HISS predicts that vacant O site in amorphous In–Zn oxide (In:Zn = 2:1) (remark: a learned potential made the glass; not checked against measurements; some of its traps are shallow in r2SCAN, and may ionise in a larger cell; leaves out sites that trap nothing; at some sites another trap is over 1 eV lower) has a standard deviation of the (+2/0) charge transition level over sites of 0.33 eV and a std. dev. of ε(+2/0) across sites, each charge state taken after any hop to lower energy of 0.32 eV.